formula  space group  theory  energy of mixing from Na2CaPbCl6 and Ag2CaPbCl6 in the R3 structure [meV/atom]
rhombohedral PbCaAgNaCl₆  R3, No. 146  vdW-DF3-opt1  2.464